Simulation summary

formula; space group; system; functional; remark; result
orthorhombic MgZnS2; Pna2_1, orthorhombic; bands: hse06, direction: fastest, kelvin: 300, field: 100, length: 50; ensemble Monte Carlo (on r2SCAN's valleys corrected by HSE06); -; "average electron velocity over the first 50 nm at 100 kV/cm 1.57 10⁷ cm/s; electron mobility parallel to the electric field (Monte Carlo) 330 cm²/Vs"
cubic CuIn2S4; Fd-3m, cubic; -; r²SCAN; -; formation energy per atom -0.58 eV/atom
tetragonal LiCuO; I4/mmm, tetragonal; -; r2SCAN+U; -; "rigidity modulus 34 GPa; Young's modulus E 90 GPa"
W3FeB3; Cmcm; -; r²SCAN; -; calculated band gap Eg 0.00 eV
orthorhombic RbXeF5; Pnma, orthorhombic; -; r2SCAN+rVV10; -; V/N 16.7 A^3/atom
rhombohedral W3C; R-3c, rhombohedral; -; r²SCAN; -; incompressibility 334 GPa
monoclinic Lu2Hf2O7; C2/m, monoclinic; -; r²SCAN; -; "rigidity modulus 29 GPa; Young's modulus E 82 GPa"
tetragonal MnNb2O6; P4_2/mnm, tetragonal; -; r2SCAN+U; -; "largest site-resolved magnetic moment 4.16 μ_B; magnetization 0.00 T; energy of the lowest non-ferromagnetic order relative to the ferromagnetic state -7 meV per magnetic atom"
BaCu3O4; Cmmm; -; r2SCAN+U; -; "mean free path at which the normalized cumulative κph reaches 0.5 at 300 K in r²SCAN+U BTE calculations 9.0 nm; Γ_4ph/Γ_total of heat-carrying phonons at 300 K (r2SCAN+U, BTE) 8.3 %"
orthorhombic Mg6NbO8; Cmmm, orthorhombic; -; HSE06; -; calculated smallest direct band-gap energy Eg,dir 1.43 eV
rhombohedral Ir7PtBi6Sb3S7; R3, rhombohedral; -; r2SCAN+rVV10; -; formation energy per atom -0.38 eV/atom
tetragonal NaLi3Ag2BiSb; P-4m2, tetragonal; -; r²SCAN; -; "density 6.20 g/cc; signed distance to the hull of all other phases (positive above) 43 meV atom⁻¹; E_coh per atom 2.47 eV/atom; total density of states (TDOS) at EF 0.00 per eV per atom"
orthorhombic LuCuZnAs2(102) surface; Pnma, orthorhombic; -; r²SCAN; -; surface formation energy 0.76 J m-2
monoclinic La3Lu5Pd4(001) surface; Pm, monoclinic; -; r²SCAN; -; surface formation energy 0.95 J m-2
tetragonal MgCdS2; P-4m2, tetragonal; -; TASK; -; calculated Eg,dir^TASK − Eg,fund^TASK 0.00 eV
BaSr3In6Ga2Ge15; R3; (3-2-12) surface; r²SCAN; perhaps lowered by a distortion; surface formation energy 0.68 J m-2
Ti3Fe5ZnSn3; P3m1; -; r2SCAN+rVV10; -; "density 8.04 g/cc; signed distance to the hull of all other phases (positive above) 96 meV atom⁻¹; E_coh per atom 4.41 eV/atom; total density of states (TDOS) at EF 0.47 per eV per atom"
triclinic Bi8SiF6; P1, triclinic; -; r²SCAN; -; "density 7.88 g/cc; signed distance to the hull of all other phases (positive above) 63 meV atom⁻¹; E_coh per atom 3.41 eV/atom"
cubic ZrNi4Zn; F-43m, cubic; -; r²SCAN; -; "hyperbolic bandwidth 0.00 eV; CIELAB chroma 9; L* 79; a* (redness/greenness) 8; b* value 5; minimum plasma energy over polarizations 2.97 eV"
orthorhombic Mo3C2; Fddd, orthorhombic; -; r2SCAN with the coupling to phonons; -; electronic specific heat coefficient γ calculated with r2SCAN 12.76 mJ/(mol K²)
LiPN2; I-42d; temperature: 300, mass of: Li, mass: 1.0; Boltzmann equation in the hybrid HSE06, with Li's mass set to 1; -; "wave-like tunneling fraction of κL at 300 K from the HSE06 Boltzmann transport equation with one element's atomic mass altered 0.41 %; proportion of heat-carrying phonon scattering due to 4-phonon interactions at 300 K (Peierls-Boltzmann equation, HSE06 hybrid functional, one element assigned a different mass) 1.3 %; phonon mean free path at 50% cumulative lattice thermal conductivity at 300 K (BTE, HSE06, one element's mass changed) 196.5 nm; a-axis lattice thermal conductivity at 300 K (BTE, HSE06, atomic mass of one element modified) 114.90 W m-1 K-1; lattice thermal conductivity along the b axis at 300 K from the Boltzmann transport equation in HSE06 with the atomic mass of one element changed 114.90 W m-1 K-1; c-axis κL at 300 K (HSE06, phonon BTE, one element's mass modified) 139.95 W m-1 K-1"
orthorhombic Zn4SnS6; C222, orthorhombic; -; HSEsol; -; "calculated smallest direct band-gap energy Eg,dir 2.70 eV; density 4.13 g/cc; signed distance to the hull of all other phases (positive above) 31 meV atom⁻¹"
trigonal FeCrF6; P312, trigonal; temperature: 300; Boltzmann equation in PET-OMat, on a structure that the potential relaxed and DFT didn't; -; "off-diagonal share of the lattice thermal conductivity at 300 K in an MLIP-based BTE calculation 2.74 %; relative contribution of four-phonon processes to the scattering of heat-carrying modes at 300 K, from the Boltzmann transport equation with a machine-learned potential 7.1 %; phonon mean free path at which the normalized cumulative κL reaches 0.5 (BTE with an MLFF, T = 300 K) 40.6 nm; lattice thermal conductivity κa at 300 K (Boltzmann transport, ML potential) 9.46 W m-1 K-1; MLIP-based phonon thermal conductivity in the b direction at 300 K from Boltzmann transport theory 9.46 W m-1 K-1; lattice thermal conductivity κL in the c direction at 300 K from the phonon BTE with a machine learning interatomic potential 16.02 W m-1 K-1"
Au2SnSb; P4/mmm; -; r²SCAN; -; resistivity ρ at 300 K 11.3 micro-ohm cm
Ca11Fe2N10; Cm; -; r²SCAN; -; incompressibility 59 GPa
Sb2TeSe2; R3m; -; Meep, on r2SCAN+rVV10 with the gap of HSE06; -; "extinction ratio of the wire-grid polariser at a wavelength of 193 nm 6.5 dB; TM transmittance of the wire-grid polarizer at 193 nm 20 %"
rhombohedral Be2GaF7; R-3, rhombohedral; -; r²SCAN; -; net magnetic moment μ 0.00 μ_B/atom
monoclinic Sc17CO6N10; C2/m, monoclinic; -; r²SCAN; -; "minimum plasma energy over polarizations 3.04 eV; intermediate principal plasma energy normalized to the largest 0.73; planar-surface αs 49 %; light transmittance τv of a layer of thickness 200 nm under daylight illumination 10 %; −Re(ε)/Im(ε) at a wavelength of 555 nm 0.00; reflectivity R(λ = 555 nm) 7 %"
monoclinic LiGa2TaN4; Pc, monoclinic; -; r²SCAN; -; formation energy per atom -0.86 eV/atom
Sn2As3; R-3m; -; r²SCAN; -; "root-mean-square band velocity at EF 10.44 10⁵ m/s; plasma frequency along the a axis 7.19 eV; b-axis plasma energy ħω_p 7.19 eV; plasma frequency along the c axis 8.06 eV"
trigonal CsTiWO4(AsO4); P3, trigonal; -; r²SCAN; -; V/N 17.9 A^3/atom
ScZr2Pt2AgSn3; Imm2; -; HSEsol; -; V/N 21.2 A^3/atom